Q: What does HSE06 give for H interstitial in amorphous Sn-Zn-O (Sn:Zn = 1:2) (154-atom sample no. 1, Fermi level at the conduction band minimum, against ½H2) (remark: a learned potential made the glass; the activation energy is too high, to judge by measurements on In-Ga-Zn oxides)?
A: The combined formation (lowest) and long-range migration energy, E_f + Eb, in the +1 charge state is 0.09 eV.

Task: estimate the HSE06 on r2SCAN geometries result for an O atom (bonded to 2 In and 1 Ga; 2.61 Å from the defect) at interstitial H (charge -1; as H on metal; nearest metals Ga at 1.5 Å, In at 2.0 Å, In at 2.8 Å, Ga at 3.1 Å and In at 3.5 Å) in amorphous indium gallium oxide with an atomic In:Ga ratio of 1:1 (remark: such values missed their lab check; a learned potential made the glass; usually not the lowest form at this charge).
Answer: C_Q(¹⁷O) 4.64 MHz

Q: What does DD-r2SCAN give for a Fe-for-La substitution in A-La2O3 (net spin 7 μB at charge +2 and 6 μB at charge +1) (remark: one vibration describes it poorly; the host also self-traps holes; from an extrapolated curve; such barriers missed their lab check, and real ones can be far lower)?
A: The ΔEb for hole capture, q = +1 (classical, from potential energy curves along the configuration coordinate) is 0.00 eV.

Q: What does harmonic transition-state theory on r2SCAN+rVV10//rev-vdW-DF2 give for SiClN(CH3)2(ads) → SiN(CH3)2(ads) + Cl(ads) on Si-terminated RhSi(011) (MnP type, axes b < a < c) (remark: the same calculation in rev-vdW-DF2 missed its lab check on barriers)?
A: The log10 of the forward rate coefficient in s⁻¹ at 200 °C is 4.9, the log10 of the forward rate coefficient in s⁻¹ at 300 °C is 6.2, the log10 of the forward rate coefficient in s⁻¹ at 400 °C is 7.2 and the log10 kb (s⁻¹ per site, unit coverages) at 300 °C is 9.5.

Q: What does HSE06 at r2SCAN's lattice give for the O vacancy neighboring an Al-for-Y substitution in cubic Y2O3 (charge +2, C1 symmetry, local vibrational mode: the 2nd highest of 3, mostly of atoms other than the defect's Al) (remark: its lab check passed, but had no case like this; the structure may be metastable in r2SCAN; may lie within the host's longitudinal optical band)?
A: The wave number within the harmonic approximation is 658 1/cm.

Task: estimate the rev-vdW-DF2 result for In at the Cu(111)/h-BN interface (coherent, 2 BN layers) (one solute atom per 0.66 nm², matched at 1:1 surface cells, rotated by 0°, BN strained by 0.7% and 0.7%) (remark: the same calculation in r2SCAN missed its lab check; an idealized interface, with no sites tried inside the BN).
Answer: change in ideal work of separation per segregant atom, Rice-Wang thermodynamic model, segregant on the Cu fracture surface (negative if embrittling) -0.31 eV

Task: estimate the rev-vdW-DF2 result for Zr on B's site in free-standing monolayer h-BN (remark: such values missed their lab check).
Answer: (+/0) charge transition level above the VBM 1.47 eV and (+1/0) transition level referenced to vacuum -4.51 eV

Task: estimate the r2SCAN result for HfO2:Sr (Pca2₁, 6.25% cation-site substitution, 3.12% of O sites vacant for charge balance) ((001) film at 0% biaxial strain, one quasi-random Hf30Sr2O62 cell, uniform polarization reversal with the polar and spacer layers swapping roles) (remark: not checked against measurements).
Answer: polarisation switching barrier 70.9 meV per formula unit, ΔE(reversed − initial), same dopant site occupancy 53.4 meV per formula unit and c-axis spontaneous polarization, half the polarization change on switching 43.9 μC/cm2

Task: estimate the HSE06 on r2SCAN geometries result for an O atom (bonded to 2 In and 2 Zn; 3.69 Å from the defect) at interstitial H (charge +1; as a hydroxyl; nearest metals Zn at 2.4 Å, In at 2.5 Å, Zn at 2.5 Å, Ga at 2.6 Å and Zn at 2.7 Å) in non-crystalline In–Ga–Zn oxide with [In]:[Ga]:[Zn] = 3:2:1 (remark: such values missed their lab check; a learned potential made the glass).
Answer: C_Q(¹⁷O) 2.13 MHz

Q: What does r2SCAN+rVV10 on r2SCAN geometries give for a single interstitial Ni atom in a-La2Si2O7 (charge +3, Fermi level at mid-gap, mean over cells' lowest sites) (remark: not checked against measurements; a learned potential made the glass; the glass settled further in some cells)?
A: The formation energy in the Ni-rich limit (bulk Ni reference) is 2.89 eV and the solution energy relative to an isolated Ni atom is -1.96 eV.

Q: What does r2SCAN give for an O atom (bonded to 1 In, 1 Ga and 1 Zn; 3.67 Å from the defect) at interstitial H (charge -1; as H on metal; nearest metals In at 1.7 Å, Ga at 2.5 Å, Ga at 3.1 Å, Ga at 3.1 Å and In at 3.2 Å) in non-crystalline In–Ga–Zn oxide with [In]:[Ga]:[Zn] = 1:2:1 (remark: not checked against measurements; a learned potential made the glass; usually not the lowest form at this charge; without the cell's charged background, about 0.2 eV higher per unit of positive charge; with the core hole its sign may differ)?
A: The O 1s XPS binding energy shift (initial-state approximation) referenced to the mean of all O sites in the defect-free film is -0.41 eV and the O 1s binding energy shift in the initial-state approximation, relative to the same atom without the defect is -0.09 eV.

Q: What does r2SCAN on r2SCAN+rVV10 geometries give for the reaction Si-CH3 + CH3OH → Si-OCH3 + CH4 of one molecule with one Si-CH3 bond in hydrogenated amorphous silicon carbide (SiC:H) with 42% H (modelled as Si40C44H60) (mean over 3 typical bonds) (remark: barely checked against measurements; the glass is a bond-switching model; probably about 0.2 eV too low, to judge by coupled cluster on molecules)?
A: The energy of the transition state with respect to the separated reactants (free molecule and glass) is 3.00 eV and the transition-state energy above the molecule's lowest state beside the bond is 2.24 eV.